compound & space group & system & method & remark & result \\
\hline
YLuVAsO$_8$ & I$\bar{4}$m2 & - & PBE0 & - & calculated E$_g$ 5.8 eV \\
RbTlCu$_2$I$_4$ & I222 & - & GGA-PBEsol & - & mean high-frequency relative permittivity 4.968; n$_∞$ (orientational average) 2.229 \\
HfTaCd & P4/nmm & - & MACE-MPA-0 (machine-learned potential) & doubtful: it relaxed to a cell whose proportions differ from the given one's by over 8%; without LO-TO splitting & ω$_{max}$(Γ) 147 1/cm \\
V$_2$Al$_3$ & C2/m & +2% [001] uniaxial strain & PET-OMAD-S (machine-learned potential) & - & volume per atom 14 A^3/atom \\
CoPtSi$_4$ & P4/mmm & - & DFT-LDA & - & DOS near E$_F$ (about ±0.2 eV) 0.206 states/eV per atom \\
CaPtLi2 & P4/mmm & - & GGA-PBEsol & - & elastic modulus C$_{33}$ 52.61 GPa; elastic modulus C$_{44}$ 16.13 GPa; Drude ħω_p (rms average over x, y and z) 4.385 eV; in-plane Drude plasma frequency 3.884 eV; c-axis Drude plasma frequency 5.245 eV; direction-averaged ρλ 17.85 10⁻¹⁶ Ω m² \\
Ba2AlNbO6 & Fm-3m & - & GGA-PBEsol & doubtful & electron band mass 0.96 mₑ \\
LuAlTa$_2$O$_8$ & Cmmm & keeping the ScAlTa$_2$O$_8$ lattice & RS-DDH & - & calculated E$_g$ 4.4 eV \\
CsKRb2Ag4Te4 & I4mm & - & r²SCAN & - & frequency of the lowest Γ-point optical mode (negative values denote imaginary frequencies) 30.94 1/cm \\
Ba$_5$SrO$_2$Se$_4$ & C2/m & - & HSE & - & calculated smallest direct gap 2.894 eV \\
Ba$_2$SrCaS$_4$ & P2/m & uniaxial ε_[100] = +2.25%, ε$_⊥$ = 0 & PET-OMAD-S (machine-learned potential) & - & energy relative to the unstrained structure 3.436 meV/atom; longitudinal stress in uniaxial tension (+) or compression (−) 1.696 GPa \\
CaNbNO$_2$ & P4mm & - & GGA-PBEsol & doubtful: two programs disagree under PBEsol & orientation-averaged linear thermal expansion coefficient α$_L$(300 K) 2.519 ×10⁻⁶ K⁻¹ \\
Cd$_2$Hg$_3$STe$_4$ & Cm & uniaxial ε_[010] = -2.4%, ε$_⊥$ = 0 & r²SCAN & without LO-TO splitting & ω$_{max}$(Γ) 262 1/cm \\
SrRh$_2$As$_2$ & P3$_2$21 & - & PET-MAD-S 1.6 (machine-learned potential) & - & volume per atom 21 A^3/atom \\
La$_3$Al$_4$Ge$_2$ & P$\bar{6}$2m & - & LAK & - & enthalpy of formation -0.6 eV per atom \\
In$_2$Al$_5$P$_7$ & I$\bar{4}$m2 & - & PET-OMat-S+D3(BJ) (machine-learned potential) & - & frequency of the lowest Γ-point optical mode (negative values denote imaginary frequencies) 51.34 1/cm; mean κ$_{lat}$ (T = 300 K) 26.44 W m-1 K-1; κ$_{lat}$ ⊥ c at 300 K 34.07 W m-1 K-1; mean phonon thermal conductivity κ$_{ph}$ at 300 K, excluding phonon-isotope scattering 26.48 W m-1 K-1 \\